Computed values

HSE06 hybrid DFT predicts that K2Zn3O4 (C2/c) has a calculated band gap of 3.12 eV.
r2SCAN meta-GGA gives Zr3CoSi3 (C2/m, #12) a nearest neighbours (Co–Si) of 2.25 Å, a nearest neighbours (Si–Si) of 2.41 Å and a nearest neighbours (Zr–Si) of 2.70 Å.